Simulation summary

| formula | space group | case | functional | remark | result |
|---|---|---|---|---|---|
| monoclinic BiAgSrSe₃ | P2₁/m | (010)-oriented surface, t_film = 6.3 Å | HISS+SOC | - | calculated minimum direct band gap 1.342 eV |
| tetragonal Pt₂Ti₂Mg | P4/mbm | - | hybrid DFT (HSE06) | doubtful: it includes the strain energy of another functional's geometry | heat of formation -0.9 eV per atom |
| trigonal In₃Ag₃Ni₄ | P3̄m1 | - | DFT (r2SCAN) | - | unit-cell parameter a 4.290 Å; lattice constant c 10.43 Å |
| cubic LaO | I4̄3m | (110)-oriented surface, t_film = 10.5 Å | hybrid DFT (HSE06) | - | N(E) within ~0.2 eV of E_F 0.496 states/eV per atom |
| trigonal Au₂TlKTe₂ | P3̄m1 | - | DFT (r2SCAN) | - | N(E) within ~0.2 eV of E_F 0.038 states/eV per atom |
| orthorhombic MnCuYTe₃ | Cmcm | ultrathin sheet, thickness of 2 layers | DFT (LDA) | - | magnetization M 0.8 Bohr magnetons per atom |
| monoclinic Sn₂GaIn₆ | C2/m | (100)-oriented surface, t_film = 18.6 Å | DFT (LDA) | - | E_vac − E_F 4.3 eV |
| cubic ordered Zr₀.₅Ti₀.₅Zn₂ | F4̄3m | neutral Ti antisite on the Zr site, 24-atom cell, chemical potentials of the pure elements | AM05 | doubtful: it includes the strain energy of another functional's geometry | ΔE_f 0.5 eV |
| cubic SnVNbTi | F4̄3m | (110)-oriented surface, t_film = 9.1 Å | SevenNet-l3i5 (machine-learned potential) | - | surface energy γ 1.2 J/m^2 |
| 2H β-CuCNS | - | Rh on the Cu site, with 25% rhodium | DFT (PBEsol) | doubtful | total magnetization of the cell 0.250 μ_B; maximum atom-resolved spin moment 0.156 μ_B |
| ordered Sn₀.₈Ge₀.₂SSe | - | neutral S vacancy (site 2 of 5) in a sheet, supercell size: 30 atoms | DFT (LDA) | - | calculated maximum gap around the Fermi energy 0.722 eV; calculated HOMO-LUMO energy gap ΔE_HL 0.722 eV |
| orthorhombic Mn₂La₃N₅ | Immm | (100)-oriented surface, t_film = 5.4 Å | DFT (LDA) | not the ground state; doubtful: it includes the strain energy of another functional's geometry | surface energy γ 2.1 J/m^2 |
| rhombohedral CuAuPt₂ | R3̄m | - | PET-OMAD-S (machine-learned potential) | - | heat of formation -0.1 eV per atom |
| kesterite-type SnZnCu₂S₄ | - | Be on the Zn site, on 1 of 4 sublattice sites | hybrid DFT (HSE06) | doubtful: it includes the strain energy of another functional's geometry | substitution energy E_sub -0.3 eV |
| trigonal Mo₃CrC₂N₂ | P3m1 | (112̄0)-oriented surface, t_film = 7.0 Å | DFT (PBEsol) | - | surface energy γ 3.2 J/m^2 |
| BaMg2AuSi | I4mm | - | HSEsol | - | calculated band-gap energy 0.0 eV |
| monoclinic PbLa₄GeI₄ | C2/m | - | HSE06+D3 | - | average bond length from Pb to its 6 closest atoms 3.199 Å; average bond length from Ge to its 6 closest atoms 3.108 Å |
| Sr2Pt2In | C2/c | - | DFT (r2SCAN) | - | heat of formation -0.9 eV per atom |
| Sc3Hf2ZrN6 | C2/m | - | HISS | - | N(E) within ~0.4 eV of E_F 0.183 states/eV per atom |
| cubic NiRh₃ | Pm3̄m | (111)-oriented surface, t_film = 4.3 Å | DFT (r2SCAN) | - | magnetization M 0.9 Bohr magnetons per atom |
| rhombohedral Cu₂NiBa | R3̄m | (112̄0)-oriented surface, t_film = 6.2 Å | vdW-DF3-opt1 | - | N(E) within ~0.2 eV of E_F 0.715 states/eV per atom |
| TaNbWMo | - | (110) film, about 9 Å thick, with Cu for the outermost Mo | hybrid DFT (HSE06) | - | calculated band-gap energy 0.0 eV |
| L12 Ni₃Ge | - | - | BEEF-vdW | - | N(E) within ~0.4 eV of E_F 0.702 states/eV per atom |
| orthorhombic MoYN₃ | Ama2 | (100)-oriented surface, t_film = 7.4 Å | hybrid DFT (HSE06) | - | calculated minimum direct band gap 3.096 eV |
| monoclinic InZnGeN₃ | P2₁ | neutral Zn vacancy, 36-atom cell, chemical potentials of the pure elements | PET-OMat-S (machine-learned potential) | - | ΔE_f 4.5 eV |
| Mg3Zn2CdS3Se3 | Cm | - | hybrid DFT (HSE06) | - | calculated band-gap energy 2.8 eV |
| orthorhombic Ir₇Fe₅ | Cmmm | - | DFT (PBEsol) | not the ground state | magnetization M 0.7 Bohr magnetons per atom |
| monoclinic WNiO₄ | - | Sb on the Ni site, on 1 of 4 sublattice sites | DFT (PBEsol) | not the ground state | total magnetization of the cell 5 μ_B; maximum atom-resolved spin moment 1.417 μ_B |
| monoclinic Ag₄PtNb | P2/m | - | DFT (r2SCAN) | - | θ_D from the mean sound velocity 178.8 K |
| monoclinic AlWO₄ | C2/m | Re on the W site, on 1 of 6 sublattice sites | DFT (PBEsol) | - | total magnetization of the cell 1 μ_B; maximum atom-resolved spin moment 0.361 μ_B |
| cubic Co₂TiSc | Fm3̄m | - | DFT (r2SCAN) | doubtful | N(E) within ~0.4 eV of E_F 0.394 states/eV per atom; electron spin polarization in an energy window around E_F 56.27 %; maximum atom-resolved spin moment 1.268 μ_B |
| monoclinic ordered Ta₀.₅Nb₀.₅Cl₃Br | C2 | - | HSE06+D3 | - | calculated band-gap energy 2.1 eV |